{"formula": "otherwise clean 2×1-reconstructed Si(001) under an in-plane strain of +3.0%", "case": "reaction BH2* → BH* + H* (decomposition of an adsorbed fragment; the group's H moves to a surface Si atom that is three or more bonds from its site, and its B atom bonds to a surface Si atom that is two bonds from its site) at the two atoms of one dimer (Si-BH2 and Si-H), lateral cell area of 2.51 nm²", "xc": "r2SCAN+rVV10", "remark": "a bare dimer is flat rather than buckled in some state; on this stretched face a flat dimer may be lower; the surface rearranged as it relaxed", "H-Si distance at the transition state (a bond that the reaction forms) [Å]": 1.71, "B-Si distance at the transition state (a bond that the reaction forms) [Å]": 3.78, "B-H distance at the transition state (a bond that the reaction breaks) [Å]": 1.90, "lower bound on the transition state's imaginary frequency [cm-1]": 1126}